HSE06 + transition-state theory with a kT/h prefactor gives intact Ga–O bond near the amorphous HfO₂/amorphous InGa₃Zn₂O₈ interface (2.2 Å into the amorphous InGa3Zn2O8 from interface 1, total charge 0, reaction: Ga-O + H2O → Ga-OH + H-O) (remark: one path at one site in one model; an end point may not be fully relaxed; may include a change elsewhere in the stack; not checked against measurements) a log10(kf/s⁻¹) with zero-point energy correction at 125 °C of 5.9, a log10(kf/s⁻¹) with zero-point energy correction at 400 °C of 9.0, a log10(k_reverse [s⁻¹]) at 125 °C, incl. ZPE of 6.6 and a log10(k_reverse [s⁻¹]) at 400 °C, incl. ZPE of 9.4.

RPBE + transition-state theory with a kT/h prefactor gives a Si•(O₂Si) dangling bond near the Si(110)/SiO₂ boundary (1.4 Å into the amorphous SiO2 from interface 1, total charge 0, reaction: Si• + NH3 → Si-NH2 + H) (remark: one path at one site in one model; the released atom ends up bonded, not free; an end point may not be fully relaxed; more than one step, with one saddle converged; not checked against measurements) a log10(kf/s⁻¹) with zero-point energy correction at 125 °C of 11.0 and a log10(kf/s⁻¹) with zero-point energy correction at 400 °C of 12.0.

r²SCAN + transition-state theory with a kT/h prefactor gives three-coordinated Si defect (2 × Si, 1 × O neighbors) near the interface of Si(001) with a SiO₂/HfO₂ stack, SiO₂ next to the Si (0.5 Å into the Si from interface 4, the lower (001) face of Si against SiO2, total charge 0, reaction: Si-H + NH3 → Si-NH2 + H2) (remark: one path at one site in one model; not checked against measurements) a log10(kf/s⁻¹) with zero-point energy correction at 125 °C of -18.8 and a log10(kf/s⁻¹) with zero-point energy correction at 400 °C of -5.6.

r²SCAN+rVV10 + transition-state theory with a kT/h prefactor predicts that a near-interface dangling-bond defect on a Si atom bonded to three C atoms, in SiO₂ on the polar (0001)/(000-1) surfaces of 4H-SiC (0.8 Å into the 4H-SiC from interface 1, the Si face, (0001), of 4H-SiC against SiO2, total charge 0, reaction: Si-H + H2O → Si-OH + H2) (remark: one path at one site in one model; not checked against measurements) has a log10(kf/s⁻¹) with zero-point energy correction at 125 °C of -8.8, a log10(kf/s⁻¹) with zero-point energy correction at 400 °C of 0.3, a log10(k_reverse [s⁻¹]) at 125 °C, incl. ZPE of -12.7 and a log10(k_reverse [s⁻¹]) at 400 °C, incl. ZPE of -2.0.

HISS + transition-state theory with a kT/h prefactor gives a vacant O site near the interface of SiO₂ on the (001) surface of Si₀.₇₅Ge₀.₂₅ strained to Si (0.1 Å into the amorphous SiO2 from interface 1, total charge 0, reaction: Si-Si + H2O → Si-OH + H-Si) (remark: one path at one site in one model; not checked against measurements) a log10(kf/s⁻¹) with zero-point energy correction at 125 °C of -6.3, a log10(kf/s⁻¹) with zero-point energy correction at 400 °C of 1.8, a log10(k_reverse [s⁻¹]) at 125 °C, incl. ZPE of -24.1 and a log10(k_reverse [s⁻¹]) at 400 °C, incl. ZPE of -8.8.

HISS + transition-state theory with a kT/h prefactor predicts that V_O near the a-SiO₂/a-InGaZnO₄ interface, model 2 (1.8 Å into the amorphous SiO2 from interface 1, total charge 0, reaction: Si-Si + HF → Si-F + H-Si) (remark: one path at one site in one model; may include a change elsewhere in the stack; the reactants have a lower arrangement; not checked against measurements) has a log10(kf/s⁻¹) with zero-point energy correction at 125 °C of 0.0 and a log10(kf/s⁻¹) with zero-point energy correction at 400 °C of 5.5.

HSE06 + transition-state theory with a kT/h prefactor gives regular O site near the interface between amorphous In₃GaZn₂O₈ and amorphous HfO₂ on top of it (0.7 Å into the amorphous In3GaZn2O8 from interface 2, total charge +1, reaction: O-H → H on another O, sought towards the channel's middle) (remark: one path at one site in one model; not checked against measurements) a log10(kf/s⁻¹) with zero-point energy correction at 125 °C of 10.8 and a log10(kf/s⁻¹) with zero-point energy correction at 400 °C of 11.9.

r²SCAN + transition-state theory with a kT/h prefactor predicts that regular O site near the interface between amorphous InGaZnO₄ and amorphous HfO₂ on top of it (2.0 Å into the amorphous InGaZnO4 from interface 2, total charge +1, reaction: O-H → H on another O, sought towards the channel's middle) (remark: one path at one site in one model; may include a change elsewhere in the stack; more than one step, with one saddle converged; not checked against measurements) has a log10(kf/s⁻¹) with zero-point energy correction at 125 °C of 2.6, a log10(kf/s⁻¹) with zero-point energy correction at 400 °C of 7.0, a log10(k_reverse [s⁻¹]) at 125 °C, incl. ZPE of -2.5 and a log10(k_reverse [s⁻¹]) at 400 °C, incl. ZPE of 4.0.

HISS + transition-state theory with a kT/h prefactor gives O vacancy in the vicinity of the a-InGaZn₄O₇/a-HfO₂ interface (5.4 Å into the amorphous HfO2 from interface 1, total charge +2, reaction: H in the O vacancy + H on a nearby anion → the vacancy + H2) (remark: one path at one site in one model; not checked against measurements) a log10(kf/s⁻¹) with zero-point energy correction at 125 °C of -3.3, a log10(kf/s⁻¹) with zero-point energy correction at 400 °C of 3.5, a log10(k_reverse [s⁻¹]) at 125 °C, incl. ZPE of 8.5 and a log10(k_reverse [s⁻¹]) at 400 °C, incl. ZPE of 10.5.

RPBE + transition-state theory with a kT/h prefactor gives an O vacancy near the interface of HfO2/SiO2 on Si0.75Ge0.25(001) strained to Si (0.3 Å into the Si0.75Ge0.25 from interface 1, the upper (001) face of Si0.75Ge0.25 against SiO2, total charge 0, reaction: Si-Si + H2O → Si-OH + H-Si) (remark: one path at one site in one model; not checked against measurements) a log10(kf/s⁻¹) with zero-point energy correction at 125 °C of -23.9, a log10(kf/s⁻¹) with zero-point energy correction at 400 °C of -8.6, a log10(k_reverse [s⁻¹]) at 125 °C, incl. ZPE of -4.8 and a log10(k_reverse [s⁻¹]) at 400 °C, incl. ZPE of 2.7.

HSE06 + transition-state theory with a kT/h prefactor gives an unsaturated bond on a Ge atom bonded to three other Ge atoms, close to the interface of GeO₂ on Ge(001) (0.9 Å into the Ge from interface 1, total charge 0, reaction: Ge• + H2 → Ge-H + H) (remark: one path at one site in one model; not checked against measurements) a log10(kf/s⁻¹) with zero-point energy correction at 125 °C of -3.9 and a log10(kf/s⁻¹) with zero-point energy correction at 400 °C of 3.2.

HISS + transition-state theory with a kT/h prefactor gives a Ge dangling bond (backed by two Ge and one O) near the interface of HfO2 on Ge(001) (0.4 Å into the Ge from interface 2, the lower (001) face of Ge against HfO2, total charge +1, reaction: Ge-H + H on an anion → bare Ge + H2) (remark: one path at one site in one model; the bonds that change differ from those named; may include a change elsewhere in the stack; not checked against measurements) a log10(kf/s⁻¹) with zero-point energy correction at 125 °C of -19.4 and a log10(kf/s⁻¹) with zero-point energy correction at 400 °C of -6.0.